According to revPBE, Ni6InSnBiSb (space group No. 25) (remark: doubtful: it includes the strain energy of another functional's geometry) has an energy of mixing from Ni6In2BiSb and Ni6Sn2BiSb in the Pmm2 structure of -3.485 meV/atom.

According to GGA-PBEsol, V substituting for Ti in Ti2CSn MAX phase (space group P63/mmc) (under +1.6% of biaxial strain in the (0001) plane (on the ordered crystal's own axes), 1 in 16) (remark: doubtful) has a substitution energy of 0.92 eV.

According to MACE-MPA-0 (machine-learned potential), In_Mg in C15b MgCu4Sn (1 out of 4) has a substitution energy of 0.77 eV.

According to DFT-LDA, Ga4AlP2As3 (space group No. 8) has a volume of 21.2 Å³/atom.

At the GGA-PBE level, the (11-20) surface of TiNbAlC (space group P63mc) (4.6 Å film) shows a work function of 3.72 eV.

At the PET-OMat-S (machine-learned potential) level, Re_Mo in TaMoS4 (space group No. 187) (1 out of 4) (remark: doubtful: it includes the strain energy of another functional's geometry) shows a substitution energy of 1.44 eV.

According to r2SCAN+D3(BJ)-ATM, a (111) slab of vacancy-ordered double perovskite cesium hexaiodostannate(IV) (t_film = 13.3 Å) (remark: doubtful: it includes the strain energy of another functional's geometry) has a surface energy of 0.12 J/m2.

At the r2SCAN+rVV10 level, the (110) trisodium bismuthide surface (space group No. 225) (t_film = 16.1 Å) (remark: doubtful: it includes the strain energy of another functional's geometry) shows a surface energy of 0.46 J/m2.

According to r²SCAN, MoSi2-type Au2Al (space group No. 139) has a density of states within about 0.2 eV of the Fermi level of 0.226 states/eV per atom and a mean Fermi velocity of 12.27 10⁵ m/s.

At the PBE+D3(BJ) level, Hf2Ti2N4BrCl3 (space group No. 6) shows a volume of 18.5 Å³/atom.

At the GGA-PBEsol level, Zn substituting for Al (next to 9 Al and 3 Co) in MoCoAl10 (space group R-3) (2.5% Zn) shows a density of states within about 0.4 eV of the Fermi level of 0.450 states/eV per atom.

At the r2SCAN+D3(BJ) level, WMoSe4 (space group P-3m1) shows a lattice constant a of 3.301 Å and a lattice constant c of 26.10 Å.